compound, space group, system, theory, remark, result
gaseous RuF3, -, name: ruthenium trifluoride, CCSD(T)//ωB97X-D3(BJ), not checked against measurements, vertical ionisation energy (VIE) 10.90 eV; VEA 2.55 eV; adiabatic EA 3.11 eV; E(neutral) − E(anion) at the anion's equilibrium geometry 3.89 eV
amorphous In-Ga-Zn oxide (In:Ga:Zn = 4:2:3), -, "O atom (bonded to 2 In and 2 Zn; 3.04 Å from the defect) at interstitial H (charge +1; as a hydroxyl; nearest metals In at 2.6 Å, In at 2.7 Å, Zn at 2.9 Å, In at 3.2 Å and In at 3.3 Å)", LAK on r2SCAN geometries, "such values missed their lab check; a learned potential made the glass; the sign means little, as η is near 1", nuclear quadrupole coupling constant C_Q of ¹⁷O -1.40 MHz
bare a-InGaZnO4, -, "Cl atom (bonded to Ga) of intact adsorbed GaCl3, 0.86 nm⁻² coverage", HSE06 ΔSCF on r2SCAN+rVV10 geometries, "its lab check passed, but had no case like this; one small patch, and a learned potential made the glass; partly dissociated, with a bond stretched by over 18%", Cl 2p3/2 XPS binding energy referred to the vacuum level of the surface before adsorption and calibrated to a single measured peak 204.32 eV
clean Mo(110) surface, -, "C atom (in CO; bonded to O, and to 3 Mo of the surface) of reacted CO2 (split into O (on Mo) and CO (on Mo)), 0.89 nm⁻² coverage", r2SCAN+rVV10, other products may be lower, "r(C-O) 1.24 Å; shortest adsorbate–surface C–Mo distance 1.99 Å; distance from C to the farthest surface Mo atom bonded to it 2.68 Å; height along the surface normal, measured from the adsorbate-free slab's topmost heavy atom 1.5 Å"
anatase TiO2, I41/amd, "interstitial H next to interstitial H, charge +2, atom: Ti with 6 O at 1.90 to 2.20 Å, 2.6 Å from the defect", PBEsol ΔSCF on r2SCAN geometries, "such values missed their lab check, which had only other elements", Ti 2p binding energy shift with respect to the pristine bulk 0.19 eV
diamond cubic elemental silicon, -, "substitutional nickel dopant (Ni(Si)), charge -2, spin 1, about C3v symmetry, nucleus: Si with 1 Ni at 2.26 Å and 3 Si at 2.35 to 2.37 Å, 2.26 Å from the atom with the most spin, mean of 3 alike", PBEsol on HSE06 geometries, the isotropic part lacks core polarization, Fermi-contact hyperfine coupling a for silicon-29 -56.6 MHz; anisotropic HF interaction constant b for ²⁹Si (defined by A∥ = a + 2b) -8.01 MHz
reaction Ni(EtCp)* → Ni(cyclo[C(CHCH3)CHCHCHCH])* + H* on Ni/Si-terminated NiSi(111), -, -, RPBE//rev-vdW-DF2, this method puts whole depositions too far uphill, "energy change of the surface reaction, each species adsorbed on its own -0.50 eV"
zero-bias MIM junction of FE Hf0.5Zr0.5O2(111) (Pca2_1) with Ru(0001) on both sides, -, "6 cation planes thick, ordered alloy, hcp Ru strained to fit the film, abrupt single-domain model, polarization counted from cubic fluorite, with W in place of all the outermost cations and 1 O added for each outermost cation at its top interface, polarized toward the top interface, planes counted from the interface that the polarization points away from", r2SCAN+rVV10, not checked against measurements; the film became distorted at an interface, Bader charge averaged over the cations in cation plane 1 2.56 e; Bader charge averaged over the cations in cation plane 2 2.67 e; Bader charge averaged over the cations in cation plane 3 2.67 e; Bader charge averaged over the cations in cation plane 4 2.67 e; Bader charge averaged over the cations in cation plane 5 2.67 e; Bader charge averaged over the cations in cation plane 6 2.50 e